Computed values

C15 TiCo2 (space group Fd-3m), Ba substituting for Ti, 1 in 8 / r²SCAN / substitution energy E_sub 4.3 eV
ordered RuGe₀.₂₅Si₀.₇₅ (space group P4/mmm), In_Ge center, 1 in 4 / PBEsol (remark: doubtful) / substitution energy E_sub 1.2 eV
Co2FeSi (space group Fm-3m), Ni substituting for Si, 1 in 8 / r²SCAN / substitution energy E_sub 1.5 eV
Cs1 S2 Sc1 (space group R3m), P_S center (site 2 of 2), 1 in 14 / HSE06 / substitution energy E_sub 3.3 eV
Ba1 Cu2 Ga5 (space group Immm), Co_Cu center, 1 in 8 / PBEsol / substitution energy E_sub -0.3 eV
Pt3S2Se4, Te substituting for Se (site 1 of 2) in a sheet, 1 in 12 / LDA (remark: doubtful: it includes the strain energy of another functional's geometry) / substitution energy E_sub 0.2 eV
Mo₂GaC MAX phase, Hf_Mo center, 1 in 16 / HSE06 (remark: doubtful: it includes the strain energy of another functional's geometry) / substitution energy E_sub -1.5 eV
Sr3Ga2P4 (space group C2/c), In substituting for Ga, 1 in 8 / optB88-vdW (remark: doubtful: it includes the strain energy of another functional's geometry) / substitution energy E_sub 0.4 eV
chalcopyrite CuBSe₂ (space group I4̄2d), Hf_Cu center, 1 in 8 / HSE06 (remark: doubtful: it includes the strain energy of another functional's geometry) / substitution energy E_sub 3.1 eV
Mg1 Pt1 Sc1 (space group P31m), Cd_Mg center, 1 in 9 / r²SCAN / substitution energy E_sub 0.3 eV
Mn1 Ta3 (space group Pm3̄n), Nb_Ta center, 1 in 24 / r²SCAN / substitution energy E_sub 0.0 eV
Hf2 N5 Nb1 Zr2 (space group I4mm), C_N center (next to 4 Hf and 2 Zr), 1 in 25 / HSE06 / substitution energy E_sub 1.2 eV
AlN (space group P42/mnm), In substituting for Al, 1 in 32 / r²SCAN / substitution energy E_sub 3.7 eV
B1 Pd2 (space group Pnnm), Mg_Pd center, 1 in 16 / HSE06 (remark: doubtful: it includes the strain energy of another functional's geometry) / substitution energy E_sub 0.5 eV
ordered Hf₀.₂₅Zr₀.₇₅C (space group R3̄m), N_C center (next to 6 Zr), 1 in 16 / r2SCAN+SOC (remark: doubtful: it includes the strain energy of another functional's geometry) / substitution energy E_sub -2.3 eV
In1 N1 Ti2 (space group P6₃/mmc), Ga_In center, 1 in 8 / HSE06 / substitution energy E_sub -0.4 eV
Ga4 Hg1 Sb4 Se1 (space group Cm), Te_Sb center (site 4 of 4), 1 in 12 / PBEsol (remark: doubtful) / substitution energy E_sub 0.2 eV
O2 Si1 (space group Ibam), vanadium replacing silicon (site 2 of 2), 1 in 12 / r²SCAN / substitution energy E_sub 2.2 eV
Ag2 K1 Rb1 Te2 (space group P3̄m1), Mn_Ag center, 1 in 8 / AM05 (remark: doubtful: it includes the strain energy of another functional's geometry) / substitution energy E_sub 1.8 eV
Na2UO4 (space group Pbam), Mg substituting for Na, 1 in 8 / HSE06 / substitution energy E_sub -0.3 eV
B-type Sc₂O₃, vanadium replacing scandium (site 3 of 3), 1 in 12 / PBEsol / substitution energy E_sub 3.5 eV
As1 Ba1 F1 Mg1 (space group P4/nmm), P_As center, 1 in 8 / AM05 (remark: doubtful: it includes the strain energy of another functional's geometry) / substitution energy E_sub 0.0 eV
ZrCo2Zn (space group Fm-3m), Al substituting for Co, 1 in 16 / SevenNet-l3i5 (machine-learned potential) / substitution energy E_sub 0.0 eV
Sc9ZrAl2 (space group P4/mmm), Sn substituting for Al, 1 in 4 / r²SCAN / substitution energy E_sub -0.8 eV